Q: What does optB88-vdW//rev-vdW-DF2 give for the surface step CH$_2$CH(CH)O* + O* → CHCH(CH)O* + OH* on the (100) face of iridium (remark: the same calculation in rev-vdW-DF2 missed its lab check)?
A: The barrier height from the separately adsorbed reactants is 1.15 eV.